{"compound": "ordered Mg0.5Zn0.5MoO4", "space_group": "P2", "method": "LAK", "remark": "doubtful: it includes the strain energy of another functional's geometry", "mixing energy relative to ZnMoO4 and MgMoO4 in the P2/c structure [meV per atom]": 0.136}